DFT results

bct tin (space group #139), substitutional lead atom (Pb<sub>Sn</sub>), doped with 12.5% lead by DFT-PBE -> average DOS within approximately ±0.4 eV of the Fermi level 0.560 states/eV per atom
LaRu2P2 (space group I4/mmm) by DFT-PBEsol -> average DOS within approximately ±0.4 eV of the Fermi level 0.506 states/eV per atom
alpha-stannous oxide, at a (001) biaxial strain of -0.75% by DFT (LDA) -> average DOS within approximately ±0.4 eV of the Fermi level 0.046 states/eV per atom
BiSb<sub>3</sub>Te<sub>6</sub> (space group #8) by PBE+D3(BJ) -> average DOS within approximately ±0.4 eV of the Fermi level 0.184 states/eV per atom